DFT results

Formula & Case & Method & Remark & log10 of the defect diffusion coefficient along [010] in cm²/s at 300 °C & log10 of the mass-transfer surface diffusivity δ$_{s}$·D$_{s}$ in cm^3/s along [010] at 100 °C, stoichiometric composition & log10 of the mass-transfer surface diffusivity δ$_{s}$·D$_{s}$ in cm^3/s along [010] at 300 °C, stoichiometric composition & log10 of the mass-transfer surface diffusivity δ$_{s}$·D$_{s}$ in cm^3/s along [010] at 400 °C, stoichiometric composition \\
\hline
the Si adatom on Pd-terminated Fe2P-type Pd2Si(10-11) & ideal cut, lowest-energy termination & RPBE + transition-state theory with r2SCAN vibrations & the same calculation in r2SCAN missed its lab check on pure metals' adatoms; the vibrations may not be converged with the k-points; the crystal distorts easily, so it may depend on the cell; may be far off, as the crystal is nearly unstable; the path runs obliquely to this direction & -7.7 & -30.0 & -23.2 & -21.4 \\